Calculated properties

cubic Fr$_2$TlScCl$_6$ (Fm-3m, no. 225) by PET-MAD-S 1.6+D3(BJ) (machine-learned potential) -> bulk modulus K 22 GPa
trigonal MgCdZn$_4$S$_6$ (P3m1, no. 156) by TASK -> electron effective mass 0.27 m_e